- CdI2-type HfS2, Pb substituting for Hf (PbHf), atoms exchanged with reservoirs of the pure elements: HSE06 (remark: a lower state may be missing; a hybrid suits this metal reservoir poorly; not checked against measurements) formation energy at the VBM for charge state 0 6.03 eV
- rutile GeO2, interstitial Mo atom (Mo_i), best-case growth conditions for incorporation, μ_Mo = -0.89 eV with the elemental standard state as zero: r2SCAN with HSE06 band edges (remark: a lower state may be missing; an unsure finite-size correction; not checked against measurements) formation energy at the VBM for charge state +6 -4.70 eV, formation energy at the VBM for charge state +5 -4.28 eV, formation energy at the VBM for charge state +4 -2.75 eV, formation energy at the VBM for charge state +3 -1.33 eV, defect formation energy at mid-gap 4.31 eV
- ordered ZnSe0.25S0.75 (P-43m, cubic), As substituting for Zn (AsZn), ordered alloy, under the most favorable growth conditions for the defect, Δμ_As = -0.01 eV and Δμ_Zn = -1.48 eV relative to the elemental phases: r2SCAN with HSE06 band edges (remark: the defect may not keep this charge in a larger cell; an unsure finite-size correction; not checked against measurements) formation energy at the VBM for charge state +3 0.25 eV
- cubic InAl3As4 (indium aluminum arsenide) (#215), Br at the As position, atomically ordered alloy, growth limit most favourable to defect formation, bromine and arsenic chemical potentials of -1.62 and -0.78 eV, respectively, measured from the elements: r2SCAN with HSE06 band edges (remark: the defect may not keep this charge in a larger cell; not checked against measurements) formation energy at the VBM for charge state -3 10.42 eV
- ordered Mg0.5Zn0.5Se (P-4m2, tetragonal), interstitial W atom (W_i), chemically ordered alloy, growth conditions giving the lowest formation energy, Δμ(W) = 0 eV with respect to elemental W: r2SCAN+rVV10 with HSE06 band edges (remark: a lower state may be missing; an unsure finite-size correction; not checked against measurements) formation energy at the VBM for charge state +4 1.66 eV, formation energy at the VBM for charge state +3 1.25 eV
- galena (PbS) (Fm-3m, cubic), Ta substituting for Pb (TaPb), under the most favourable growth conditions for the dopant, Δμ_Ta = -1.4 eV and Δμ_Pb = 0 eV relative to the elemental phases: r2SCAN+rVV10 with HSE06 band edges (remark: not checked against measurements) formation energy at the VBM for charge state +3 -0.58 eV, defect formation energy at mid-gap 0.63 eV
- wurtzite BeO (P6_3mc), silver-on-beryllium substitution, best-case growth conditions for incorporation, μ_Ag = 0 eV and μ_Be = -4.85 eV with the elemental standard states as zero: r2SCAN with HSE06 band edges (remark: not converged with the cell's size; an unsure finite-size correction; not checked against measurements) formation energy at the VBM for charge state -3 26.12 eV